1. BaRu2O6 (P-31m, No. 162), (10-12) slab: DFT (r2SCAN) surface energy 0.77 J/m2